First-principles data

crystal, space group, method, remark, ΔHf [eV/atom]
Al2Cu3Au2, C2/m, SCAN+rVV10, doubtful: it includes the strain energy of another functional's geometry, -0.3
MgHfBi, P4/nmm, optB88-vdW, doubtful: it includes the strain energy of another functional's geometry, -0.2